Simulation summary

Ti site occupied by Si in a stack of amorphous Al2O3 between two TiN(001) contacts with an extra 5.2 O per nm², at interface 1, 1.0 Å away from the last atomic plane of the electrode, bonded to 5×N and 1×O, 8.6×10¹³ cm⁻² by LAK (remark: one site in one model; the defect moves or rebonds away from this site; not checked against measurements) -> E_form at the electrode EF (vs. Si and hcp Ti) 3.17 eV